First-principles data

With HSE06 on r2SCAN geometries, we obtain for a Ga atom (bonded to 4 O; 3.20 Å from the defect) at an O vacancy holding one H (charge +1; as H on metal; the missing O was bonded to 3 Ga; nearest metals Ga at 1.9 Å, Ga at 2.2 Å, Ga at 2.2 Å, Ga at 3.2 Å and Ga at 3.4 Å) in amorphous Ga2O3 (remark: such values missed their lab check; a learned potential made the glass) a ⁷¹Ga quadrupole coupling C_Q (eQV_zz/h) of -17.6 MHz.
With r²SCAN, we obtain for a Ga atom (bonded to 4 O; 3.29 Å from the defect) at an O vacancy with one H 2.2 Å away (charge -1; as H on metal; the missing O was bonded to 1 In, 1 Ga and 1 Zn; the metals nearest to the vacant site are In at 1.6 Å, Ga at 1.7 Å, Zn at 2.5 Å, Zn at 2.7 Å and Ga at 3.7 Å) in amorphous InGaZnO4 (remark: such values missed their lab check; a learned potential made the glass; metals trap two of the electrons, and in HSE06 such forms are almost never as stable as charge +1) a ⁷¹Ga quadrupole coupling C_Q (eQV_zz/h) of 9.0 MHz and a quadrupole asymmetry parameter η of 0.16.
Calculations on a Ga atom (bonded to 4 O; 2.82 Å from the defect) at an O vacancy with one H 2.9 Å away (charge -1; as H on metal; the missing O was bonded to 3 Ga; the metals nearest to the vacant site are Ga at 1.5 Å, Ga at 1.6 Å, Ga at 2.1 Å, Ga at 3.1 Å and Ga at 3.5 Å) in amorphous Ga-Zn-O with Ga:Zn = 5:1 with r²SCAN (remark: such values missed their lab check; a learned potential made the glass; metals trap two of the electrons) yield a ⁷¹Ga quadrupole coupling C_Q (eQV_zz/h) of 25.1 MHz and a quadrupole asymmetry parameter η of 0.18.
Calculations on a Ga atom (bonded to 4 O at 1.84 to 1.88 Å) (the lower in coupling of 2 such) in amorphous In-Ga-O with In:Ga = 1:2 (defect-free quenched configuration #8) with r²SCAN (remark: such values missed their lab check; a learned potential made the glass) yield a ⁷¹Ga quadrupole coupling C_Q (eQV_zz/h) of -8.3 MHz and a quadrupole asymmetry parameter η of 0.68.